Computed values

- gas-phase reaction Se(iBu)2 → Se(iBu) + iBu: CCSD(T)//PBE0-D3(BJ) bond dissociation enthalpy at 298 K 273.3 kJ/mol
- gas-phase reaction Ga(SiH3)3 → Ga(SiH3)2 + SiH3: ωB97M-V//PBE0-D3(BJ) (remark: not checked against measurements) bond dissociation enthalpy at 298 K 276.4 kJ/mol, Gibbs energy of reaction at 298 K and 1 bar 232 kJ/mol, Gibbs energy of reaction at 500 K and 1 bar 201 kJ/mol, Gibbs energy of reaction at 700 K and 1 bar 169 kJ/mol
- the gas-phase reaction Ti(OMe)3(SMe) → Ti(OMe)3 + SMe: r²SCAN-D4//PBE0-D3(BJ) (remark: not checked against measurements) bond dissociation enthalpy at 298 K 297.0 kJ/mol
- gas-phase reaction ZnI → Zn + I: ωB97M(2)//PBE0-D3(BJ) bond dissociation enthalpy at 298 K 105.9 kJ/mol
- gas-phase reaction Ga(allyl)3 → Ga(allyl)2 + allyl: ωB97M(2)//PBE0-D3(BJ) (remark: not checked against measurements) bond dissociation enthalpy at 298 K 248.3 kJ/mol
- gas-phase reaction NbCl4(OH) → NbCl4 + OH: CCSD(T)//PBE0-D3(BJ) (remark: not checked against measurements) bond dissociation enthalpy at 298 K 343.9 kJ/mol
- the gas-phase reaction Co(dmp)3 → Co(dmp)2 + dmp, dmp: 3-dimethylaminopropyl: PBE0-D3(BJ) (remark: not checked against measurements; a ground state's spin is unsure) bond dissociation enthalpy at 298 K 102.5 kJ/mol, reaction entropy at 298 K and 1 bar 241 J/(mol K)
- gas-phase reaction TiF3(OH) → TiF2(OH) + F: ωB97M-V//PBE0-D3(BJ) bond dissociation enthalpy at 298 K 543.2 kJ/mol, Gibbs energy of reaction at 298 K and 1 bar 501 kJ/mol, Gibbs energy of reaction at 500 K and 1 bar 472 kJ/mol, Gibbs energy of reaction at 700 K and 1 bar 444 kJ/mol
- gas-phase reaction WCl3(OiPr)3 → WCl2(OiPr)3 + Cl: ωB97M(2)//PBE0-D3(BJ) (remark: the functionals disagree widely) bond dissociation enthalpy at 298 K 305.5 kJ/mol
- gas-phase reaction AlCl2(hmds) → AlCl2 + hmds, hmds: bis(trimethylsilyl)amido: CCSD(T)//PBE0-D3(BJ) (remark: not checked against measurements) bond dissociation enthalpy at 298 K 474.6 kJ/mol
- gas-phase reaction TiCl3(NEt2) → TiCl2(NEt2) + Cl: ωB97M(2)//PBE0-D3(BJ) bond dissociation enthalpy at 298 K 413.1 kJ/mol
- gas-phase reaction WF5(OSiMe3) → WF5 + OSiMe3: r²SCAN-D4//PBE0-D3(BJ) (remark: not checked against measurements) bond dissociation enthalpy at 298 K 466.3 kJ/mol
- the gas-phase reaction W(vinyl)F5 → WF5 + vinyl: CCSD(T)//PBE0-D3(BJ) (remark: not checked against measurements) bond dissociation enthalpy at 298 K 232.9 kJ/mol
- gas-phase reaction GaCpCl2 → GaCl2 + Cp: CCSD(T)//PBE0-D3(BJ) (remark: not checked against measurements) bond dissociation enthalpy at 298 K 267.6 kJ/mol
- gas-phase reaction Ti(NH2)4 → Ti(NH2)3 + NH2: r²SCAN-D4//PBE0-D3(BJ) (remark: not checked against measurements) bond dissociation enthalpy at 298 K 357.3 kJ/mol
- the gas-phase reaction RuF3 → RuF2 + F: ωB97M-V//PBE0-D3(BJ) (remark: not checked against measurements; spin-orbit coupling is treated only roughly) bond dissociation enthalpy at 298 K 313.9 kJ/mol, Gibbs energy of reaction at 298 K and 1 bar 282 kJ/mol, Gibbs energy of reaction at 500 K and 1 bar 260 kJ/mol, Gibbs energy of reaction at 700 K and 1 bar 237 kJ/mol
- the gas-phase reaction LuEt3 → LuEt2 + Et: ωB97M-V//PBE0-D3(BJ) (remark: not checked against measurements) bond dissociation enthalpy at 298 K 275.0 kJ/mol, Gibbs energy of reaction at 298 K and 1 bar 213 kJ/mol, Gibbs energy of reaction at 500 K and 1 bar 170 kJ/mol, Gibbs energy of reaction at 700 K and 1 bar 129 kJ/mol
- gas-phase reaction HfCl3(NSi2H6) → HfCl3 + NSi2H6, NSi2H6: disilylamido: PBE0-D3(BJ) (remark: not checked against measurements) bond dissociation enthalpy at 298 K 467.9 kJ/mol, reaction entropy at 298 K and 1 bar 191 J/(mol K)
- gas-phase reaction SiMe3(NHMe) → SiMe3 + NHMe: r²SCAN-D4//PBE0-D3(BJ) (remark: not checked against measurements) bond dissociation enthalpy at 298 K 389.5 kJ/mol
- the gas-phase reaction YCp2(OEt) → YCp2 + OEt: r²SCAN-D4//PBE0-D3(BJ) (remark: not checked against measurements) bond dissociation enthalpy at 298 K 457.5 kJ/mol
- the gas-phase reaction V(NH2)4 → V(NH2)3 + NH2: ωB97M(2)//PBE0-D3(BJ) (remark: not checked against measurements) bond dissociation enthalpy at 298 K 336.0 kJ/mol
- the gas-phase reaction HfF(OMe)3 → HfF(OMe)2 + OMe: r²SCAN-D4//PBE0-D3(BJ) (remark: not checked against measurements) bond dissociation enthalpy at 298 K 466.8 kJ/mol
- gas-phase reaction GeMe3(OCH2CF3) → GeMe3 + OCH2CF3: ωB97M(2)//PBE0-D3(BJ) (remark: not checked against measurements) bond dissociation enthalpy at 298 K 414.6 kJ/mol
- gas-phase reaction Ru(iPr-amd)3 → Ru(iPr-amd)2 + iPr-amd, iPr-amd: N,N'-diisopropylacetamidinato: r²SCAN-D4//PBE0-D3(BJ) (remark: not checked against measurements) bond dissociation enthalpy at 298 K 298.8 kJ/mol
- gas-phase reaction ZrCl3(NH2) → ZrCl3 + NH2: PBE0-D3(BJ) (remark: not checked against measurements) bond dissociation enthalpy at 298 K 407.2 kJ/mol, reaction entropy at 298 K and 1 bar 136 J/(mol K)
- gas-phase reaction SnMe3Cl → SnMe3 + Cl: r²SCAN-D4//PBE0-D3(BJ) bond dissociation enthalpy at 298 K 411.3 kJ/mol
- the gas-phase reaction MoCl5(NH2) → MoCl5 + NH2: ωB97M(2)//PBE0-D3(BJ) (remark: not checked against measurements) bond dissociation enthalpy at 298 K 162.6 kJ/mol
- gas-phase reaction SiMe3(SiH3) → SiMe3 + SiH3: PBE0-D3(BJ) bond dissociation enthalpy at 298 K 317.0 kJ/mol, reaction entropy at 298 K and 1 bar 163 J/(mol K)
- gas-phase reaction TaCl4(NMe2) → TaCl4 + NMe2: r²SCAN-D4//PBE0-D3(BJ) (remark: not checked against measurements) bond dissociation enthalpy at 298 K 294.1 kJ/mol
- gas-phase reaction SiH3(OMe) → SiH2(OMe) + H: r²SCAN-D4//PBE0-D3(BJ) bond dissociation enthalpy at 298 K 367.2 kJ/mol
- gas-phase reaction MnCp(CO)2(thf) → MnCp(CO)2 + THF, thf: tetrahydrofuran: r²SCAN-D4//PBE0-D3(BJ) (remark: this method missed its lab check; a ground state's spin is unsure) bond dissociation enthalpy at 298 K 91.8 kJ/mol
- gas-phase reaction BCl(NMe2)2 → B(NMe2)2 + Cl: CCSD(T)//PBE0-D3(BJ) (remark: not checked against measurements) bond dissociation enthalpy at 298 K 503.7 kJ/mol